DFT results

## cubic Laves phase CaPt2, under 1.5 GPa pressure
PBE+SOC results
calculated energy band gap: 0.00 eV

## BaSr2Ge3O9 (space group P4/mmm), +1.5% biaxial strain in the (110) plane
r²SCAN results
energy relative to the unstrained structure: 6.030 meV atom⁻¹
average in-plane stress (tensile positive): 5.917 GPa

## trigonal Y2GaAlN4 (space group P3m1, no. 156)
WC results
remark: doubtful: it includes the strain energy of another functional's geometry
enthalpy of formation: -1.11 eV/atom

## GeS, free-standing 2D crystal, uniaxial Δa/a0 = +1.5% at fixed transverse dimensions, with a the shortest lattice vector
GGA-PBE results
minimum optical phonon frequency ω_min at the Γ point (imaginary modes negative): 84.34 cm⁻¹

## CuTlF4 (space group R-3m)
SevenNet-l3i5 (machine-learned potential) results
atomic volume: 13.9 A^3/atom

## orthorhombic NiRu (space group Pmm2, no. 25)
GGA-PBEsol results
atomic volume: 11.9 A^3/atom

## Si2GeO6 (space group C222)
r²SCAN results
remark: doubtful
hole conductivity effective mass (directional harmonic mean): 2.982 m_e

## PbRuP2 (space group R3m), at 8 GPa
GGA-PBE results
calculated energy band gap: 0.00 eV